DFT results

[PBEsol] Co (001) surface [Fd-3m], 7.5 Å film: workfunction = 4.50 eV; vs expt.: Co (P63/mmc): work function = 5 eV (approximate mid-value of reported values)
[r2SCAN+rVV10] ordered Sc0.5Al0.5N [Pna2_1], neutral vacancy on the N sublattice (site 2 of 2), 32-atom cell, from the pure elements (remark: doubtful: it includes the strain energy of another functional's geometry): defect formation energy = 5.27 eV
[PBEsol] MgHf2O5 (001) surface [Cmcm], 5.2 Å film: average distance from each atom to its closest neighbor = 1.923 Å, geometric slab thickness excluding atomic radii = 4.306 Å, smallest interatomic separation = 1.834 Å
[LDA] ordered Mo0.5W0.5Se3 [P4cc]: computed E_g = 0.20 eV
[PBE] CuZn (11-20) surface [R-3m], 7.9 Å film (remark: doubtful: it includes the strain energy of another functional's geometry): surface formation energy = 1.18 J m⁻²
[r2SCAN+D3(BJ)] ordered GaTe0.5Se0.5 [P6_3mc]: length of lattice vector a = 3.918 Å, cell length c = 16.52 Å
[MACE-MPA-0 (machine-learned potential)] BaHfFe2Si2 [P4mm], neutral vacancy on the Hf sublattice, 24-atom cell, from the pure elements: defect formation energy = 2.30 eV
[HSEsol] InS [P6_3/mmc]: computed E_g = 1.58 eV; vs expt.: InS (β, orthorhombic, Pnnm): band gap = 2.07 eV (indirect)
[PBE] VCoSi [F-43m] (remark: doubtful): ε_∞ (isotropic average) = 28.26, directionally averaged long-wavelength refractive index = 5.316
[r²SCAN] rutile HfO2 [P42/mnm], (001) surface, 14.6 Å film: computed E_g (direct) = 4.241 eV; vs expt.: bulk HfO2 (phase not stated): smallest direct gap = 5.9 eV
[PBE] HfSSe [P3m1], sheet, 3 layers (remark: doubtful): VBM depth below vacuum = 6.01 eV
[HSE06] ordered AlAs0.75Sb0.25 [R3m]: computed E_g (direct) = 1.380 eV